PBEsol gives CaSrO₂ (I4₁/amd) an average ε_∞ of 3.877, a long-wavelength index of refraction (isotropic average) of 1.969 and a Δn (n_e − n_o) of 0.001.
PBEsol predicts that Ba4SSe3 (Pmmm) has an average ε_∞ of 5.373 and a long-wavelength index of refraction (isotropic average) of 2.318.
PBEsol gives La4Cs4Se3STe4 (R3m) an average ε_∞ of 5.959 and a long-wavelength index of refraction (isotropic average) of 2.441.
PBEsol gives Sr₂SiGeH₁₂ (R3̄m) an average ε_∞ of 5.479 and a long-wavelength index of refraction (isotropic average) of 2.341.